With HSE06 hybrid DFT, we obtain for LiH2OCl (Cmcm) a computed direct band gap of 7.176 eV.
Calculations on PbSrNb2O6 (P4/mmm) with PET-OMAD-S (machine-learned potential) yield an atomic volume of 13 Å^3/atom.